Computed values

hydroxylated monoclinic HfO2(-111), with 2.3 terminal OH, 2.3 bridging OH and 2.3 H2O per nm², Hf atom (bonded to 4 Cl, and to 2 O of the surface) of intact adsorbed HfCl4, coverage 0.76 per nm² by r²SCAN ΔSCF on r²SCAN+rVV10 geometries (remark: its lab check passed, but had no case like this; its calibration, in a metal, may not carry over; a bond of the surface opens; less sure for a transition metal in a compound) → core-level Hf 4f7/2 binding energy (from the vacuum level of the adsorbate-free surface, calibrated to one measured line) 21.96 eV